Simulation summary

Calculations on a cadmium dopant on an antimony site (Cd<sub>Sb</sub>) in orthorhombic antimony selenide in Pnma (at the 4c position, 6 × Se at ⟨d⟩ = 2.95 Å) with DD-RSH-CAM yield a nearest-neighbour distance d<sub>NN</sub> of Cd (neighbour: Se), charge +1 of 2.68 angstrom, an off-center distance of the Cd dopant, charge state +1 of 0.80 angstrom, a nearest-neighbour distance d<sub>NN</sub> of Cd (neighbour: Se), charge -1 of 2.68 angstrom and an off-center distance of the Cd dopant, charge state -1 of 0.61 angstrom.